Calculated properties

With HSE06 hybrid DFT, we obtain for a Cl substitutional on Br (ClBr) (next to 6 K) in CsK₂Br₃ (space group P3̄m1, #164) (site fraction 1/12) a lattice constant a of 4.841 Å, a lattice constant c of 11.96 Å, a mean distance from the doped site to its 6 nearest neighbours of 3.294 Å and a change in volume per atom of -1.117 %.
With HISS, we obtain for a Cu substitutional on Ru (CuRu) in RuZnSn₄ (space group I4/mcm, #140) (site fraction 1/4) (remark: doubtful) a density of states within about 0.4 eV of the Fermi level of 0.324 states/eV per atom.
With SOGGA, we obtain for TiCo₂Al₂(100) surface (space group I4mm, #107) (11.2 Å thick film) a calculated band gap of 0.00 eV.
With HSE06 hybrid DFT, we obtain for Fe substituting for Cu in PdCu4In (space group F-43m) (1 in 16) a density of states within about 0.4 eV of the Fermi level of 0.276 states/eV per atom, a spin polarisation near the Fermi level of -4.62 %, a net spin moment of the cell of 3.45 μB and a largest spin moment on one atom of 3.473 μB.
Calculations on a neutral Cd-site vacancy (VCd) (site 3 of 6) in Mg₂Cd₆S₃Se₅ (space group Cm, #8) (32-atom supercell, elemental reference states) with HSE06 hybrid DFT (remark: doubtful: it includes the strain energy of another functional's geometry) yield a formation energy of 4.90 eV.
Calculations on MgW₄Ir₅(110) surface (space group P4/mmm, #123) (7.9 Å thick film) with GGA-PBEsol yield a density of states within about 0.2 eV of the Fermi level of 0.897 states/eV per atom.
With rVV10+SOC, we obtain for a sheet of neptunium(III) iodide (space group Cmcm, #63) (1 layer thick) an electron affinity of 4.46 eV.
With optB88-vdW, we obtain for BaIn4Ge2 (space group P42/mnm) (remark: doubtful: it includes the strain energy of another functional's geometry) a formation energy of -0.23 eV/atom.
With PET-OMat-S (machine-learned potential), we obtain for a Cu substitutional on Ru (Cu_Ru) in Ta₆VRu (space group I4/mmm, #139) (site fraction 1/4) a substitution energy of 2.04 eV.
Calculations on PbMn₂Cl₆(112̄0) surface (space group P3̄1m, #162) (9.7 Å thick film) with GGA-PBEsol yield a net magnetic moment of 1.11 μB/atom.
Calculations on Ba₅Pb₃O₈ (space group I4mm, #107) with rev-vdW-DF2 (remark: doubtful: the cell and its end members may not have kept one structure) yield an energy of mixing from PbO and BaO in the P4/nmm structure of -17.99 meV/atom.
Calculations on a neutral Ge-site vacancy (VGe) (site 1 of 3) in Ge₃Si₃N₈ (space group Cc, #9) (28-atom supercell) with HSE06 hybrid DFT yield a calculated widest gap near the Fermi level of 2.768 eV, a calculated gap between filled and empty levels of 1.537 eV, a net spin moment of the cell of 2 μB and a largest spin moment on one atom of 0.698 μB.
Calculations on the (100) surface of Cu2SiSe3 (space group Cmc21) (5.7 Å film) with GGA-PBEsol yield a calculated smallest direct gap of 1.296 eV.
Calculations on an In substitutional on Fe (InFe) in edgarite (Nb₃FeS₆) (space group P6₃22, #182) (site fraction 1/4) with r2SCAN meta-GGA (remark: doubtful: the run may have ended in a false, metastable or unconverged electronic or spin state) yield a density of states within about 0.4 eV of the Fermi level of 0.316 states/eV per atom, a spin polarisation near the Fermi level of 24.03 %, a net spin moment of the cell of 2.752 μB and a largest spin moment on one atom of 1.324 μB.
Calculations on KCo2Se2 (space group I4/mmm) with HSE12s yield a calculated band gap of 0.00 eV.
With vdW-DF-C09, we obtain for Ba3Zn2P4 (space group C2/m) a formation energy of -0.94 eV/atom.
With GGA-PBEsol, we obtain for RbNbAsO₅Cl (space group P4/nmm, #129) a calculated widest gap near the Fermi level of 3.321 eV and a calculated gap between filled and empty levels of 3.321 eV.
With r²SCAN+D3(BJ)-ATM+SOC, we obtain for a neutral S-on-Pt antisite (SPt) (next to 6 S) in HfPt₂S₃Se₃ (space group P3m1, #156) (36-atom supercell, elemental reference states) a formation energy of 3.02 eV.
With HSE12s, we obtain for Sr₂Ag(101) surface (space group I4/mcm, #140) (15.8 Å thick film) (remark: doubtful: it includes the strain energy of another functional's geometry) a surface energy of 0.40 J/m2.
Calculations on a neutral Ca-on-Sr antisite (CaSr) in SrCaRu₂Ge₂ (space group P4mm, #99) (24-atom supercell, elemental reference states) with GGA-PBEsol yield a formation energy of -0.16 eV.
With r2SCAN meta-GGA, we obtain for Sb₆S₂Te₇(100) surface (space group C2/m, #12) (8.3 Å thick film) a surface energy of 0.16 J/m2.
With HSE06 hybrid DFT, we obtain for a neutral Te interstitial (Teᵢ) in Co₂PtTe₄ (space group Fd3̄m, #227) (28-atom supercell, elemental reference states) (remark: doubtful: it includes the strain energy of another functional's geometry) a formation energy of 2.49 eV.
Calculations on TaTi₂C₃(112̄0) surface (space group P3̄m1, #164) (9.2 Å thick film) with r²SCAN+SOC yield a density of states within about 0.2 eV of the Fermi level of 0.363 states/eV per atom.
Calculations on KNaPH(112̄0) surface (space group P3m1, #156) (7.4 Å thick film) with DFT-LDA (remark: doubtful: it includes the strain energy of another functional's geometry) yield a surface energy of 0.40 J/m2.